Computed values

Q: What does PBE give for W₂MoSi₆ (001) (No. 71) (9.7 Å thick film)?
A: The density of states within about 0.2 eV of the Fermi energy is 0.513 states/eV per atom.

Q: What does PW91 give for the point defect P_Te in Hg₂ZnSeTe₂ (No. 119) (25% P doping)?
A: The computed E_LUMO − E_HOMO is 0.000 eV.